Crystal, Case, Functional, Remark, E_des of the etch product [eV]
α-AlF3(01-12) at its sixfold site, "reaction Al(CH3COO)3* → Al vacancy + Al(CH3COO)3(g) at a top Al atom (originally bonded to 6 F), 1.92 nm² cell", HSE06-D3(BJ)//r2SCAN+rVV10, not checked against measurements; a state may be metastable, 6.23
α-Al₂O₃(0001) slab with a fluorinated surface holding 10.2 F per nm², "reaction Al(OiPr)* + 2 F* → Al vacancy + AlF2(OiPr)(g) at a top Al atom (originally bonded to 3 F and 3 O), restructured surface, 1.37 nm² supercell", RPBE//r2SCAN+rVV10, "not checked against measurements; the surface has many rebuilt forms, and lower ones may exist", 3.48
five-coordinate site of GaF₃(01-12), "reaction Ga(tfac)* + 2 F* → Ga vacancy + GaF2(tfac)(g) (tfac = trifluoroacetylacetonate) at a top Ga atom (originally bonded to 5 F), 2.01 nm^2 surface supercell", ωB97M-V//r2SCAN+rVV10, not checked against measurements, 4.85